DFT results

Calculations on the ligand transfer O* + MoF6 → O-MoF5* + F*, which hands F to a top Y atom (originally bonded to 5 O) on clean Y2O3(111) surface of the bixbyite phase (1.94 nm² surface cell) with r2SCAN+rVV10 yield a ZPE correction to E_a (from the adsorbed state) of 0.01 eV, a ZPE correction to E_TS (referenced to separated reactants) of 0.04 eV and a ZPVE correction to the adsorption energy before reaction of 0.03 eV.
Calculations on the etch step (*Si)(*SiH)2Si• + CH2F2(g) → (*Si)(*SiH)2SiF + CH2F(g) (the dangling bond taking F from CH2F2) on Si(110):H (1 H per top Si) (1.25 nm² surface cell) with r2SCAN+rVV10 yield a barrier ZPE correction (referenced to the adsorbed initial state) of -0.08 eV, a zero-point vibrational energy (ZPVE) contribution to the transition state energy relative to isolated reactants of -0.06 eV, a change in zero-point energy upon adsorption, before reaction of 0.01 eV and a ZPE contribution to the overall reaction energy (reactants and products both separated) of -0.15 eV.
Calculations on the reaction Ga(CH3)3(g) → Ga(CH3)2* + CH3* (dissociative adsorption) at two atoms of one trimer (bare As and bare As) on bare (111)B face of InAs reconstructed with 2×2 periodicity (1.92 nm² surface cell) with r2SCAN+rVV10 yield a zero-point vibrational contribution to the activation energy out of the adsorbed precursor state of 0.00 eV, a zero-point vibrational energy (ZPVE) correction to the TS energy, relative to the separated reactants of 0.03 eV and a change in zero-point energy on adsorption, before reaction of 0.04 eV.
With r2SCAN+rVV10, we obtain for the etch step (*O)SiF3 + Cl(g) → *O• + SiClF3(g) (Cl• breaking the last Si-O back bond, from the Si side; once the site has reacted with 2 HF) on α-cristobalite SiO2(101) with 4.9 F per nm² (1.63 nm² cell) a ZPE correction to E_a (from the adsorbed state) of -0.06 eV.
With r2SCAN+rVV10, we obtain for the reaction O-Hf(NMe2)3* + H2O → O-Hf(NMe2)2(OH)* + HNMe2 (co-reactant's ligand exchange; following O-H* + Hf(NMe2)4 → O-Hf(NMe2)3* + HNMe2; the grafted Hf is bonded to one O and one OH of the surface) on a-Ta2O5 surface, OH coverage 4.7 nm⁻² (1.27 nm² surface cell) (remark: one patch of a glass that a learned potential made; the starting surface has a lower form) a zero-point vibrational contribution to the activation energy out of the adsorbed precursor state of -0.02 eV, a zero-point vibrational energy (ZPVE) correction to the TS energy, relative to the separated reactants of 0.10 eV and a change in zero-point energy on adsorption, before reaction of 0.13 eV.
With r2SCAN+rVV10, we obtain for the reaction O-H* + Zr(OtBu)4 → O-Zr(OtBu)3* + tBuOH (first ligand exchange) on monoclinic ZrO2(-111) bearing 4.5 bridging OH per nm² (hydroxylated) (1.33 nm² supercell) a ZPVE correction to ΔE‡ referenced to the adsorbed reactants of -0.07 eV, a ZPE contribution to the barrier height measured from the separated reactants of -0.10 eV and a zero-point contribution to the reaction energy, with reactants and products each at infinite separation of 0.00 eV.
Calculations on the reaction NH2* + H2O2 → OOH* + NH3 (surface group's replacement) on (10-10) surface of GaN with one NH2 group on each outermost gallium atom and one hydrogen atom on each outermost nitrogen atom (0.99 nm² supercell) with r2SCAN+rVV10 yield a ZPVE correction to ΔE‡ referenced to the adsorbed reactants of 0.03 eV, a ZPE contribution to the barrier height measured from the separated reactants of 0.11 eV, a ZPE contribution to the adsorption energy of the intact reactant of 0.08 eV and a zero-point contribution to the reaction energy, with reactants and products each at infinite separation of -0.04 eV.
Calculations on the etch step CH3F(g) → CH3 (on 2 Cu) + F (on 2 Cu) (CH3F breaking its C-F bond) on adsorbate-free Cu(110) (1.08 nm² surface cell) with r2SCAN+rVV10 (remark: its electronic state is in doubt) yield a ZPE correction to E_a (from the adsorbed state) of -0.14 eV and a ZPE correction to E_TS (referenced to separated reactants) of -0.11 eV.